Simulation summary

1. the first transition state in the aqueous cleavage of the Ge-Si bond of GeH(OH)2-SiH3 (a cluster model of SiGe) by F⁻ with NH4⁺, 3 further explicit waters, etchant at 1 mol/L, its parts already together, associative path; at this point: Ge-F forms: ωB97M-V/SMD//B3LYP-D4 Wiberg bond index of the Ge–Si bond to the leaving group 0.95, IAO net charge q(Ge) of the central atom 1.01 e, IAO charge on the leaving Si 0.42 e, Wiberg index of the developing Ge···F bond 0.08
2. second transition state in the aqueous oxidation of the Ge-Si bond of Ge(OH)-Si at a corner of a ten-atom cage cut from silicon and capped with H, as on a (111) face, with Si elsewhere (a cluster model of SiGe) by HO2⁻, 3 further explicit waters, etchant at 1 mol/L, multistep oxidation; at this point: Ge-O forms, Ge-Si breaks and O-O breaks: ωB97M-V/SMD//B3LYP-D4 Wiberg bond index of the Ge–Si bond to the leaving group 0.34, IAO net charge q(Ge) of the central atom 0.15 e, IAO charge on the leaving Si 0.72 e, Wiberg index of the developing Ge···O bond 0.16
3. aqueous GeH2F-SiH3, before any attack on the bond shown by the dash: ωB97M-V/SMD//B3LYP-D4 Wiberg bond index of the Ge–Si bond to the leaving group 0.97, IAO net charge q(Ge) of the central atom 0.73 e, IAO charge on the leaving Si 0.43 e, highest occupied MO energy -10.237 eV, LUMO level (possibly a diffuse orbital) 0.957 eV
4. TS1 for aqueous H₃PO₄-assisted Ge–Si hydrolysis of the SiGe model cluster GeH₂(OH)-SiH₃, 3 further explicit waters, etchant at 1 mol/L, direct path with no adduct; at this point: Ge-O forms, Ge-Si breaks and H transfer: ωB97M-V/SMD//B3LYP-D4 Wiberg bond index of the Ge–Si bond to the leaving group 0.17, IAO net charge q(Ge) of the central atom 1.12 e, IAO charge on the leaving Si -0.27 e, Wiberg index of the developing Ge···O bond 0.66
5. the first intermediate in the aqueous oxidation of the Ge-Si bond of Ge(SiH3)(OH)F-SiH3 (a cluster model of SiGe) by HO2⁻, 3 further explicit waters, etchant at 1 mol/L, multistep oxidation; at this point: with the bond whole: ωB97M-V/SMD//B3LYP-D4 Wiberg bond index of the Ge–Si bond to the leaving group 0.51, IAO net charge q(Ge) of the central atom 0.63 e, IAO charge on the leaving Si 0.78 e
6. initial TS of Ge–Si bond oxidation in Ge(SiH₃)(OH)₂–SiH₃ (SiGe cluster model) by H₂O₂ in aqueous solution, no further explicit waters, etchant at 1 mol/L, multistep oxidation; at this point: Ge-O forms and H transfer: ωB97M-V/SMD//B3LYP-D4 Wiberg bond index of the Ge–Si bond to the leaving group 0.93, IAO net charge q(Ge) of the central atom 0.82 e, IAO charge on the leaving Si 0.45 e, Wiberg index of the developing Ge···O bond 0.25